DFT results

NiCrV4 (space group P4/mmm)
functional: SCAN+rVV10
density of states within about 0.2 eV of the Fermi energy: 1.158 states/eV per atom